3C-SiC (F-43m, cubic), point defect N_i, in the lowest-energy configuration along its migration path | HSE (remark: not checked against measurements) | relaxation volume (charge +1, Fermi level at the valence band top): 10.4 Å³ | relaxation volume (charge +1, Fermi level at the conduction band bottom): 10.0 Å³